C₂Hf₂Ta (C2/c) was studied in PBEsol, where its G-modulus equals 137 GPa and its Young modulus equals 337 GPa.
PdAuIn2 (Fm-3m) was studied in r²SCAN+rVV10, where its G-modulus equals 17 GPa and its Young modulus equals 48 GPa.
Al₃CuSc₃Si₂ (P6̄2m) was studied in r2SCAN, where its G-modulus equals 74 GPa and its Young modulus equals 179 GPa.
Within r²SCAN+rVV10, Au₈Br₈Cs₈I₁₅Mn (P1) is found to have a G-modulus of 7 GPa and a Young modulus of 18 GPa.
Within r2SCAN, CdMg₄Se₅ (Cmc2₁) is found to have a G-modulus of 17 GPa and a Young modulus of 45 GPa.
Within r2SCAN, CaFNaO₁₀Si₄Sr (P1̄) is found to have a G-modulus of 39 GPa and a Young modulus of 99 GPa.
Li2C2H2N10·3H2O (P-1) was studied in r²SCAN+D4, where its G-modulus equals 12 GPa and its Young modulus equals 32 GPa.
Within r2SCAN, KMo₂O₈Pr (C2/c) is found to have a G-modulus of 29 GPa and a Young modulus of 77 GPa.
InLa₃Mg₂Pd₃ (Amm2) was studied in r2SCAN, where its G-modulus equals 24 GPa and its Young modulus equals 65 GPa.
Ni₁₆O₄₈SiSn₁₅ (R3) was studied in r²SCAN+U, where its G-modulus equals 83 GPa and its Young modulus equals 217 GPa.
Ba₂LiNa₆ (C2/m) was studied in r²SCAN+rVV10, where its G-modulus equals 4 GPa and its Young modulus equals 10 GPa.
Within r²SCAN+U, Ba₃Mo₂O₉ (R3̄c) is found to have a G-modulus of 27 GPa and a Young modulus of 72 GPa.